Crystal	Symmetry	Functional	Result
AgSSeY	P2_1, No. 4	r2SCAN + spin-orbit coupling	valence spin splitting 0.00 meV; valence spin splitting coefficient α 0.07 eV Å; conduction spin splitting 0.00 meV
FrLiPo	P4/nmm, No. 129	r2SCAN + spin-orbit coupling	valence spin splitting 0.00 meV; valence spin splitting coefficient α 0.00 eV Å; conduction spin splitting 0.00 meV; conduction spin splitting coefficient α 0.00 eV Å
CaO3Sr2	Fddd, No. 70	r2SCAN + spin-orbit coupling	valence spin splitting 0.00 meV; valence spin splitting coefficient α 0.00 eV Å; conduction spin splitting 0.00 meV; conduction spin splitting coefficient α 0.00 eV Å
C14H10F2O4S2	P-1	r2SCAN + spin-orbit coupling	valence spin splitting 0.00 meV; valence spin splitting coefficient α 0.00 eV Å; conduction spin splitting 0.00 meV; conduction spin splitting coefficient α 0.00 eV Å